Simulation summary

Crystal & Space group & System & Method & Remark & Formation enthalpy [eV] \\
\hline
TaNb2N3 & P-3m1 & neutral N vacancy (site 1 of 4), 48-atom cell, from the pure elements & GGA-PBEsol & - & 3.13 \\
TaNbN2 & P321 & neutral Ta-on-Nb antisite (6-fold site), 36-atom cell, from the pure elements & r²SCAN & - & -0.05 \\
GaAl6PAs6 & R3m, rhombohedral & neutral interstitial aluminum, 42-atom cell, from the pure elements & DFT-LDA & doubtful: it includes the strain energy of another functional's geometry & 2.50 \\
PtPd4Cu3 & Pmma & neutral Cu vacancy (site 1 of 3), 32-atom cell, from the pure elements & r2SCAN+SOC & doubtful: it includes the strain energy of another functional's geometry & 1.49 \\
Sr3Mg4Y & P4/mmm & neutral Sr-on-Y antisite, 32-atom cell, from the pure elements & DFT-LDA & doubtful: it includes the strain energy of another functional's geometry & -0.28 \\
CsTlBr2 & R-3m, rhombohedral & neutral cesium-on-thallium antisite defect, 28-atom cell, from the pure elements & TM & doubtful: it includes the strain energy of another functional's geometry & -2.15 \\
MgHg2Zn5S8 & P3m1, trigonal & neutral sulfur vacancy (site 8 of 8), 48-atom cell, from the pure elements & GGA-PBEsol & - & 3.74 \\
Zr3Pd2In & P4/mmm, tetragonal & neutral palladium vacancy, 24-atom cell, from the pure elements & HSE & doubtful: it includes the strain energy of another functional's geometry & 2.59 \\
Al4As3Sb & P3m1 & neutral As-on-Sb antisite (site 2 of 2), 64-atom cell, from the pure elements & GGA-PBEsol & - & -0.83 \\
AuInSn & F-43m & neutral In-on-Au antisite, 24-atom cell, from the pure elements & SevenNet-0 (machine-learned potential) & - & 0.78 \\
In4N2PAs & P-42m, tetragonal & neutral arsenic vacancy, 32-atom cell, from the pure elements & r²SCAN & - & 0.93 \\
CsRb2YI6 & R3, rhombohedral & neutral rubidium vacancy (site 1 of 2), 30-atom cell, from the pure elements & DFT-LDA & doubtful: it includes the strain energy of another functional's geometry & 4.20 \\
In5SnSb3Te & P1, triclinic & neutral antimony vacancy (site 1 of 3), 30-atom cell, from the pure elements & optPBE-vdW & doubtful: it includes the strain energy of another functional's geometry & 1.28 \\
VW2GeSi5 & I4mm & neutral Si-on-Ge antisite, 36-atom cell, from the pure elements & GGA-PBEsol & - & -0.53 \\
Zr2TiN & Immm, orthorhombic & neutral interstitial carbon atom, 36-atom cell, from the pure elements & GGA-PBEsol & - & -1.83 \\
Hg3Zn5S6Se2 & P3m1, trigonal & neutral selenium vacancy (site 1 of 2), 48-atom cell, from the pure elements & MACE-MPA-0 (machine-learned potential) & - & 0.74 \\
1T-CrTe2 & P-3m1 & neutral Cr vacancy, 27-atom cell, Cr-rich & r²SCAN & doubtful: it includes the strain energy of another functional's geometry & 2.62 \\
MgCd2Zn3Te6 & Pmm2, orthorhombic & neutral tellurium vacancy (site 6 of 6), 24-atom cell, from the pure elements & AM05 & doubtful: it includes the strain energy of another functional's geometry & 2.96 \\
Y3TaPt12 & P4/mmm, tetragonal & neutral tantalum-on-yttrium antisite defect (site 2 of 2), 32-atom cell, from the pure elements & HSE & doubtful: it includes the strain energy of another functional's geometry & 1.22 \\
ScFeCo2C & P4/mmm, tetragonal & neutral cobalt vacancy, 30-atom cell, from the pure elements & GGA-PBEsol & - & 1.12 \\
PtPd5Ag4 & P4/mmm, tetragonal & neutral platinum vacancy, 40-atom cell, from the pure elements & GGA-PBEsol & - & 1.14 \\
Ti2MoC2Si & P3m1, trigonal & neutral silicon vacancy (12-fold site), 48-atom cell, from the pure elements & GGA-PBEsol & - & 2.35 \\
Y2Pt3AuGa4 & P-4m2, tetragonal & neutral platinum vacancy (4-fold site), 30-atom cell, from the pure elements & SevenNet-l3i5 (machine-learned potential) & - & 1.51 \\
Ga6P2AsSb3 & P1, triclinic & neutral interstitial gallium, 24-atom cell, from the pure elements & GGA-PBEsol & doubtful & 1.37 \\
ScTiSnN & P6_3mc, hexagonal & neutral titanium-on-tin antisite defect, 32-atom cell, from the pure elements & AM05 & doubtful: it includes the strain energy of another functional's geometry & 1.48 \\
Lu2Si2O7 & P21/c & neutral Si vacancy, 44-atom cell, from the pure elements & HSE & - & 15.80 \\
Mg5AgZn2 & Fmmm, orthorhombic & neutral interstitial oxygen atom, 32-atom cell, from the pure elements & DFT-LDA & doubtful: it includes the strain energy of another functional's geometry & -4.30 \\
Ca2HfPt4Ga3 & P-4m2 & neutral Hf-on-Pt antisite (site 2 of 3), 30-atom cell, from the pure elements & GGA-PBEsol & - & 1.68 \\
Cd4AsSe2I & I-42m & neutral I-on-As antisite, 32-atom cell, from the pure elements & GGA-PBEsol & - & 1.02 \\
YScTe & P4/nmm & neutral Sc-on-Y antisite, 24-atom cell, from the pure elements & r2SCAN+SOC & doubtful: it includes the strain energy of another functional's geometry & 0.53 \\
post-perovskite sodium nickel fluoride & - & neutral fluorine vacancy (site 2 of 2), 30-atom cell, from the pure elements & OFR2 & not the ground state; doubtful: it includes the strain energy of another functional's geometry & 4.41 \\
tin ditelluride & P-3m1, trigonal & neutral tin-on-tellurium antisite defect, 27-atom cell, Te-rich & MS2 & doubtful: it includes the strain energy of another functional's geometry & 0.69 \\